Calculated properties

partially F-substituted Si(100)-(2×1):H (one H per dimer atom, 5.1 H nm⁻² exchanged for F), lateral cell area of 1.18 nm² by r2SCAN+rVV10 → mean net atomic charge (Bader) of added F with 1 Si neighbours -0.87 e, mean F-Si bond length for added F bonded to 1 Si 1.605 Å
hydroxylated monoclinic HfO2(001), with 7.6 bridging OH per nm², after replacing 5.7 OH per nm² by Cl, lateral cell area of 1.05 nm² by r2SCAN+rVV10 → mean net atomic charge (Bader) of added Cl with 2 Hf neighbours -0.68 e, mean Cl-Hf bond length for added Cl bonded to 2 Hf 2.600 Å
surface formed by adsorbing HF on bare AlN(10-10) at an areal density of 3.2 nm⁻², lateral cell area of 0.93 nm² by r2SCAN+rVV10 → mean net atomic charge (Bader) of added H with 1 N neighbours 0.40 e, mean H-N bond length for added H bonded to 1 N 1.024 Å
copper (110) surface, bare before adsorption, with 2.8 × 10¹⁴ Br atoms/cm² adsorbed, lateral cell area of 0.72 nm² by r2SCAN+rVV10 → mean net atomic charge (Bader) of added Br with 2 Cu neighbours -0.46 e, mean Br-Cu bond length for added Br bonded to 2 Cu 2.363 Å